Calculated properties

## Ru(0001) (clean surface), reaction [C4H9Si]H* + HfCl4 → [C4H9Si]HfCl3* + HCl at a full inhibitor layer of butylsilane (bound by SiH3(nBu) → SiC4H10* + H2; 6.3 per nm²), less one molecule per cell,, simulation cell cross-section 1.57 nm²
rev-vdW-DF2//r²SCAN+rVV10 results
remark: not checked against measurements; from a constrained structure, not a true saddle; the reference layer relaxed to a lower form; the top may be a constrained point on the way into the layer
transition-state energy referenced to the reactants at infinite separation: 2.61 eV

## W(110) (clean surface), reaction [C6H5N]H* + Ta(NtBu)(NMe2)3 → [C6H5N]Ta(NtBu)(NMe2)2* + HNMe2 (Ta(NtBu)(NMe2)3 = (tert-butylimido)tris(dimethylamido)tantalum) at a full inhibitor layer of aniline (bound by aniline → C6H6N* + ½ H2; 2.7 per nm²), simulation cell cross-section 1.48 nm²
r²SCAN+rVV10 results
remark: not checked against measurements
transition-state energy referenced to the reactants at infinite separation: 0.34 eV
activation barrier relative to the adsorbed state: 1.36 eV
energy of the adsorbed products relative to the separated reactants: -0.53 eV
overall energy change of reaction from isolated reactants to isolated products: -0.58 eV